{"compound": "non-crystalline In–Ga–Zn oxide with [In]:[Ga]:[Zn] = 1:3:6", "system": "metal with a share of the trapped electrons at an O vacancy (charge 0)", "method": "HSE06 on r2SCAN geometries", "remark": "such values missed their lab check; a learned potential made the glass; some sites include a lasting rearrangement of the glass", "mean absolute ⁶⁷Zn quadrupolar coupling constant C_Q over 8 sites where that atom is Zn [MHz]": 20.0, "⁶⁷Zn C_Q magnitude (min of 8 Zn sites) [MHz]": 13.5, "max abs(C_Q) of ⁶⁷Zn over 8 sites where the atom is Zn [MHz]": 29.0, "site-to-site variation in the absolute ⁶⁷Zn quadrupole coupling constant C_Q (1σ, 8 zinc sites) [MHz]": 5.7}
{"compound": "InGaZnO4 (amorphous, low density, 4.75 g/cm³)", "system": "metal atom (of those within 4 Å) whose 1s level changes most at interstitial H (charge +1)", "method": "LAK on r2SCAN geometries", "remark": "such values missed their lab check; a learned potential made the glass; some sites aren't minima in HSE06; some sites include a lasting rearrangement of the glass", "mean absolute ⁶⁷Zn quadrupolar coupling constant C_Q over 11 sites where that atom is Zn [MHz]": 35.9, "⁶⁷Zn C_Q magnitude (min of 11 Zn sites) [MHz]": 9.4, "max abs(C_Q) of ⁶⁷Zn over 11 sites where the atom is Zn [MHz]": 56.5, "site-to-site variation in the absolute ⁶⁷Zn quadrupole coupling constant C_Q (1σ, 11 zinc sites) [MHz]": 17.4, "size of the quadrupole coupling C_Q of ⁶⁷Zn (mean over the 4 sites where it's bonded to 3 O) [MHz]": 51.6, "size of the quadrupole coupling C_Q of ⁶⁷Zn (mean over the 7 sites where it's bonded to 4 O) [MHz]": 26.8}